First-principles data

corundum V2O3 (R-3c) (+0.75% biaxial strain in the (0001) plane) was studied in DFT (PBEsol), where its net moment equals 0.4 μB/atom.
Ce2YScO6 (P3m1) ([0001]–[1-100] shear strain: +4.5%) was studied in DFT (PBEsol), where its net moment equals 0.2 μB/atom.